compound; symmetry; method; softest optical mode frequency at q = 0 (negative if unstable) [cm⁻¹]
Pd5Ag2Se; I4mm; GGA-PBEsol; 37.70